IrSe4Sn (C2/m, No. 12) by LDA → density of states within about 0.2 eV of the Fermi energy 0.648 states/eV per atom
HgSSeTe2Zn3 (Pm, No. 6) by r2SCAN → formation energy from the elements -0.57 eV per atom
Cu10InSn (C2/m, No. 12), -2.4% equibiaxial strain in (010) by r2SCAN → ΔE vs. the undeformed cell 8.594 meV per atom, average in-plane stress (tensile positive) -4.403 GPa
Al2SeTe3Zn (P1, No. 1), uniaxial strain ∥ [001]: -0.75% by HSE06 → computed smallest direct gap 2.529 eV
SnV2 (I4/mmm, No. 139), -2% equibiaxial strain in (100) by HSE06 (remark: without LO-TO splitting) → highest optical phonon frequency at Γ 294 1/cm
Al2BLuOs2 (P4/mmm, No. 123) by TM → density of states within about 0.2 eV of the Fermi energy 0.348 states/eV per atom
Ca2NPSr (P4/mmm, No. 123) by PBEsol → formation energy from the elements -1.02 eV per atom
Ge2Ni2Zr (I4/mmm, No. 139) by AM05 → V/N 14.5 Å³ per atom
SiGe2 (Pnnm) by GAM → computed band gap 0.00 eV
In2CS (I-42d) by r2SCAN → hole effective mass (harmonic mean over directions) 0.216 m_0
HfGeO4 (hafnium germanate) (I4_1/amd, No. 141) by PBEsol → lowest ω_opt(Γ) (< 0 if imaginary) 105.0 1/cm, average ε_∞ 4.350, Tr(κ_L)/3 at room temperature 12.85 W/(m·K), κ_lat ⊥ c at room temperature 12.21 W/(m·K), c-axis phonon thermal conductivity κ_ph at room temperature 14.13 W/(m·K), isotopically pure lattice thermal conductivity κ_pure at room temperature, averaged over x, y and z 12.94 W/(m·K)
FeSn2 (iron distannide) (P4/mmm, No. 123) by AM05 → magnetization M 0.54 μB per atom
HfSnO4 (Cmmm), -1.5% biaxial strain in the (001) plane by HSE06 → computed smallest direct gap 4.251 eV
B27 titanium monosilicide, strained +2.25% in shear between [100] and [010] by PBEsol (remark: without LO-TO splitting) → highest optical phonon frequency at Γ 468 1/cm
CdO6SnZn3 (R3m, No. 160) by PBEsol → lowest ω_opt(Γ) (< 0 if imaginary) 42.49 1/cm
Cu2HgGeTe2SSe (Cm) by TPSS → density of states within about 0.4 eV of the Fermi energy 0.172 states/eV per atom
CaGe2PtSi (I4mm, No. 107), +2.4% equibiaxial strain in (110) by HISS → computed band gap 0.00 eV
CsLa2O4Rb (P-6m2, No. 187), -1.5% equibiaxial strain in (0001) by WC → average in-plane stress (tensile positive) -3.010 GPa
GeSi2Sn (P3m1, No. 156), -1% equibiaxial strain in (10-10) by r2SCAN → density of states within about 0.2 eV of the Fermi energy 0.080 states/eV per atom, ΔE vs. the undeformed cell 2.686 meV per atom, average in-plane stress (tensile positive) -1.694 GPa
Mo5W3 (Fmmm, No. 69) by r2SCAN+SOC → formation energy from the elements 0.01 eV per atom
InGa2AlAsSb3 (Cm) by PET-OMAD-S+D3(BJ) (machine-learned potential) → V/N 27.5 Å³ per atom
MoAs2 (molybdenum diarsenide) (P-6m2, No. 187), same cell size and shape as CrAs2 by BEEF-vdW → density of states within about 0.2 eV of the Fermi energy 0.113 states/eV per atom
Au3PtSr2 (R-3m, No. 166) by BLYP (remark: doubtful: it includes the strain energy of another functional's geometry) → formation energy from the elements -0.73 eV per atom
AlN4Sc3 (Pm-3m, No. 221) by HSE06 → computed band gap 1.45 eV